Simulation summary

reaction RhCp(CO)2* + O* → Rh(CO)2* + cyclo[CH(O)CHCHCHCH]* on Rh(100) by optB88-vdW//rev-vdW-DF2 (remark: this method puts whole depositions too far uphill; an adsorbate's ring lies on the surface, and has nearly left its metal) => ΔE of reaction with adsorbates at infinite separation -0.12 eV
reaction Si2H6* → 2 SiH3* on Ir(111) precovered with 1.9 hfac per nm², 1.61 nm² cell, hfac: hexafluoroacetylacetonate by r²SCAN+rVV10//rev-vdW-DF2 (remark: not checked against measurements; an adsorbed state may be short-lived; only a state on top of the layer, and a chemisorbed one may have been missed; it may split as it lands; a bond is so stretched that an adsorbate may be little more than its pieces) => ΔE of reaction with adsorbates at infinite separation -3.66 eV
reaction Al(CH3CH(CH2)CH3)2F* → Al(CH3CH(CH2)CH3)F* + CH3CH(CH2)CH3* on Al-terminated D023-ZrAl3(110) by rev-vdW-DF2 (remark: this method puts whole depositions too far uphill) => ΔE of reaction with adsorbates at infinite separation -0.15 eV
elementary step CH₃OH* → CH₃O* + H* on CH₃-covered Ru(0001) with 5.9 preadsorbed CH₃ per nm², slab cell with a surface area of 1.02 nm² by RPBE//rev-vdW-DF2 (remark: not checked against measurements) => ΔE of reaction with adsorbates at infinite separation -0.49 eV